Calculated properties

PBEsol run on SrMgGa in Pnma finished: E_f = -0.3 eV atom⁻¹
rev-vdW-DF2 run on HfZrSnS2Se4 in Cm finished: E_f = -1.1 eV atom⁻¹
r²SCAN+SOC run on Ga2AlNAs2 in Cm (remark: doubtful: it includes the strain energy of another functional's geometry) finished: E_f = -0.5 eV atom⁻¹
r²SCAN+D3(BJ)-ATM run on CuS2 in R-3m finished: E_f = -0.2 eV atom⁻¹
PET-OMat-S (machine-learned potential) run on Ti3VRu2Si4 in Amm2 finished: E_f = -0.7 eV atom⁻¹
PET-MAD-S 1.6 (machine-learned potential) run on CuHg2AlS4 in I-4 finished: E_f = -0.6 eV atom⁻¹
BEEF-vdW run on ordered Cd0.25Zn0.75S0.25Te0.75 in Amm2 finished: E_f = -0.5 eV atom⁻¹
PBEsol run on KReCl5F in I4mm finished: E_f = -1.2 eV atom⁻¹
MACE-MPA-0 (machine-learned potential) run on marcasite-type NiSe2 in Pnnm finished: E_f = -0.2 eV atom⁻¹; vs measured: NiSe2 (Pa-3): formation enthalpy = -115.5 kJ/mol (298.15 K, direct reaction calorimetry)
PBEsol run on HfTa2MoC3 in R3m finished: E_f = -0.6 eV atom⁻¹
r²SCAN+D3(BJ)-ATM run on In5GaAs2Sb4 in C2 finished: E_f = -0.2 eV atom⁻¹
r²SCAN+SOC run on SrRuIrSi2 in I-4m2 finished: E_f = -0.9 eV atom⁻¹
MACE-MPA-0 (machine-learned potential) run on WAu3 in Fm-3m finished: E_f = 0.5 eV atom⁻¹
optB88-vdW run on Ti2GaC in R3m (remark: doubtful: it includes the strain energy of another functional's geometry) finished: E_f = -0.8 eV atom⁻¹
LDA run on Hf2Nb2TiC5 in R-3m (remark: doubtful: it includes the strain energy of another functional's geometry) finished: E_f = -0.9 eV atom⁻¹
r²SCAN+SOC run on ZrNb3CN3 in P3m1 (remark: doubtful: it includes the strain energy of another functional's geometry) finished: E_f = -1.3 eV atom⁻¹
PBEsol run on RbAuCdS2 in Pcca finished: E_f = -0.7 eV atom⁻¹
r²SCAN+D3(BJ) run on Sc4CP2 in Pbam finished: E_f = -1.3 eV atom⁻¹
PBEsol run on Pb4Ti2ZrSnO12 in Fmm2 finished: E_f = -2.2 eV atom⁻¹
SevenNet-l3i5 (machine-learned potential) run on BaPbZr2O6 in Imm2 finished: E_f = -2.8 eV atom⁻¹
MS2 run on K2Cu2Si3C in I4mm (remark: doubtful: it includes the strain energy of another functional's geometry) finished: E_f = 0.8 eV atom⁻¹
LDA run on ScTaO4 in P2/m (remark: doubtful: it includes the strain energy of another functional's geometry) finished: E_f = -3.3 eV atom⁻¹
PBEsol run on ordered LiBa0.5Sr0.25Ca0.25P in C2/m finished: E_f = -1.0 eV atom⁻¹
PET-MAD-S 1.6 (machine-learned potential) run on Ta10W in C2/m finished: E_f = 0.0 eV atom⁻¹